First-principles data

Task: estimate the hybrid DFT (HSE06) result for the (100) surface of Sr2AlBiO6 in I4/m (5.6 Å film).
Answer: calculated band gap 2.49 eV

Task: estimate the hybrid DFT (HSE06) result for the (100) surface of SrAu2SnS4 in I222 (9.7 Å film).
Answer: calculated band gap 2.47 eV

Q: What does DFT (PBEsol) give for the (101̄0) surface of TaMnGe in No. 189 (16.7 Å slab)?
A: The calculated band gap is 0.00 eV.

Q: What does hybrid DFT (HSE06) give for the (110) surface of BaCuBi in No. 109 (6.6 Å slab)?
A: The calculated band gap is 0.90 eV.

Task: estimate the r²SCAN50 result for Ba4Si3GeN8 in P-4.
Answer: calculated band gap 6.09 eV

Task: estimate the rev-vdW-DF2 result for HfTaSi in P4/nmm.
Answer: calculated band gap 0.00 eV

Task: estimate the WC result for the (110) surface of Y₂PdGa in No. 123 (12.4 Å slab).
Answer: calculated band gap 0.00 eV

Task: estimate the HISS result for the (100) surface of LaPtGe₃ in No. 10 (17.0 Å slab).
Answer: calculated band gap 0.00 eV

Q: What does hybrid DFT (HSE06) give for the (10-10) surface of BaTiV2O8 in P-3m1 (9.5 Å film)?
A: The calculated band gap is 4.18 eV.

Q: What does DFT (PBEsol) give for Zr₂MoGe₂ in No. 127?
A: The calculated band gap is 0.00 eV.

Q: What does hybrid DFT (HSE06) give for a (110) film of HfPtNiIn (about 9 Å thick, with Ga for the outermost In)?
A: The calculated band gap is 0.00 eV.

Task: estimate the HISS result for a (11-20) film of BaPdP (about 8 Å thick (on the ordered crystal's own axes), with Ca for the outermost Ba).
Answer: calculated band gap 0.22 eV

Q: What does hybrid DFT (HSE06) give for KNaAg₂I₄ in No. 23?
A: The calculated band gap is 2.83 eV.

Q: What does hybrid DFT (HSE06) give for the (110) surface of Ca₅RhPd₄ in No. 123 (7.4 Å slab)?
A: The calculated band gap is 0.00 eV.

Task: estimate the hybrid DFT (HSE06) result for Au2CuSn4 in C2/m.
Answer: calculated band gap 0.00 eV

Q: What does hybrid DFT (HSE06) give for the (110) surface of Cs₂SeCl₆ in No. 225 (10.9 Å slab)?
A: The calculated band gap is 3.59 eV.